First-principles data

Within DFT (PBEsol), H diffusion along the Σ7 (321)[-111] symmetric tilt grain boundary in bcc Mo (remark: the same calculation in r2SCAN missed its lab check) is found to have a hydrogen interstitial migration energy in the [1̄11] direction of 0.19 eV and a hydrogen interstitial migration energy in the [14̄5] direction of 1.01 eV.